First-principles data

crystal	system	theory	remark	activation energy from the adsorbed reactant [eV]
the reaction Al(Me-amd)(C2H5)* → Al(Me-amd)* + C2H5* on Al/Ir-terminated IrAl(110)	Me-amd: N,N'-dimethylacetamidinate	rev-vdW-DF2	this method missed its lab check; an earlier saddle may be higher	0.41
the reaction Mo(CH2CHCHCH2)* → Mo* + CH2CHCHCH2* on Mo(110)	-	rev-vdW-DF2	this method missed its lab check	0.66